1. o-silicon diphosphide (space group Pbam, No. 55), +1.5% shear, axes [010] and [001]: PBE+D3(BJ) mean electron mass 0.30 electron masses
2. Y2NBr3 (space group Ibam), at 3 GPa: DFT-PBEsol mean electron mass 0.96 electron masses
3. Ba3 Nb2 O9 Sr1 (space group P-3m1, No. 164), (0001) biaxial strain, ε_∥ = +3%, ε_⊥ = 0: DFT-PBE mean electron mass 0.95 electron masses
4. Al1 In3 P4 (space group P-43m, No. 215): DFT-r2SCAN mean electron mass 0.14 electron masses
5. MgZnIn4O8 (space group F-43m): DFT-PBEsol mean electron mass 0.20 electron masses
6. O2 Pb1 Se1 Zr1 (space group P4/mmm, No. 123), at a pressure of 6 GPa: DFT-r2SCAN mean electron mass 0.14 electron masses
7. Ge2 O8 Pb1 Si1 (space group P2, No. 3), using the SnGe2SiO8 cell parameters: SCAN mean electron mass 0.22 electron masses
8. Ba2 O6 Ti1 Zr1 (space group Fm-3m, No. 225), uniaxially strained by -1.5% along [110]: DFT (LDA) mean electron mass 0.56 electron masses
9. Al2 As1 P1 (space group P3m1, No. 156), under biaxial strain of -4.5% in the (11-20) plane: PBE+D3 mean electron mass 0.34 electron masses
10. Cd1 F1 Mg1 P1 (space group P-6m2, No. 187): PW91 mean electron mass 0.23 electron masses
11. Al3 As5 Ga3 P1 (space group P3m1, No. 156): DFT-PBE mean electron mass 0.06 electron masses
12. Ge1 Hf1 S8 Zr2 (space group C222, No. 21): DFT-PBEsol mean electron mass 0.47 electron masses
13. InAl2B2N5 (space group R3m): DFT-r2SCAN mean electron mass 0.50 electron masses
14. ilmenite-type MnNiO3 (space group R-3, No. 148), under biaxial strain of -2.4% in the (11-20) plane: DFT-PBEsol (remark: doubtful) mean electron mass 2.59 electron masses
15. NaCl-type strontium monoselenide: DFT-r2SCAN mean electron mass 0.39 electron masses
16. B1 In2 N5 Sc2 (space group R3m, No. 160): revPBE mean electron mass 0.36 electron masses
17. O7 S1 Si2 Zr2 (space group Cm, No. 8): DFT-PBE mean electron mass 2.07 electron masses
18. Al3 Ga2 In3 P8 (space group Cm, No. 8), (001) biaxial strain, ε_∥ = +1.5%, ε_⊥ = 0: DFT-r2SCAN (remark: doubtful) mean electron mass 0.15 electron masses
19. C8 Hf1 Si7 (space group Pm, No. 6): DFT-PBEsol (remark: doubtful) mean electron mass 0.57 electron masses
20. Cd3 Te4 Zn1 (space group Cm, No. 8), under biaxial strain of -3% in the (001) plane: DFT-r2SCAN mean electron mass 0.10 electron masses
21. inverse spinel magnesium gallium oxide (space group Imma, No. 74), +2.25% strain along the [001] axis, no transverse cell relaxation: DFT-PBEsol (remark: doubtful: the differences between the cells may be largely numerical noise or rounding) mean electron mass 0.25 electron masses
22. S1 Se1 Sn2, atomically thin sheet: LAK (remark: doubtful) mean electron mass 0.16 electron masses
23. Al5 As3 Ga1 P3 (space group P3m1, No. 156), under biaxial strain of -1% in the (0001) plane: DFT (LDA) mean electron mass 0.33 electron masses
24. Sc2InAl2N5 (space group R-3m), -3.6% biaxial strain in the (11-20) plane, other dimensions held: DFT-PBE (remark: doubtful) mean electron mass 0.41 electron masses